Calculated properties

- Fe3In2Si4 (space group Cmcm): PET-OMat-S (machine-learned potential) formation energy from the elements -0.11 eV atom⁻¹
- orthorhombic AlHfGe (space group Cmcm, #63): DFT-r2SCAN formation energy from the elements -0.46 eV atom⁻¹